Computed values

Within optB86b-vdW on r²SCAN geometries, vacancy-mediated migration of rhodium in cubic titanium nitride (TiN) (space group Fm-3m) (on Ti's site, paired with a vacancy of Ti) (remark: not checked against measurements; activation energies built on it missed their lab check) is found to have an activation energy for migration in three dimensions of 3.03 eV and an energy of the highest solute–vacancy exchange transition state above the lowest-energy solute–vacancy pair of 1.41 eV.